At the r²SCAN with HSE06 band edges level, a V(O) center in MoHfMgO6 [P42nm] (Wyckoff 4c, x = 0.21, y = 0.21, z = 0.17, in the chemical potential limit that most favors the defect) (remark: further charges may be stable) shows a defect formation energy at the valence band maximum (q = +2) of -3.56 eV and a defect formation energy at the valence band maximum (q = +1) of -1.36 eV.

According to HSE06, Ga on As's site next to Mg on Ga's site in zinc-blende GaAs [F-43m] has a binding energy for Ga(As)⁺¹ + Mg(Ga)⁻¹ + 3 h⁺ ⇌ (Ga(As)-Mg(Ga))⁺³ (positive means attraction) of 0.71 eV, a binding energy for Ga(As)⁺¹ + Mg(Ga)⁻¹ ⇌ (Ga(As)-Mg(Ga))⁰ (positive means attraction) of 0.65 eV, a binding energy for Ga(As)⁰ + Mg(Ga)⁻¹ ⇌ (Ga(As)-Mg(Ga))⁻¹ (positive means attraction) of 0.58 eV and a binding energy for Ga(As)⁻¹ + Mg(Ga)⁻¹ ⇌ (Ga(As)-Mg(Ga))⁻² (positive means attraction) of -0.28 eV.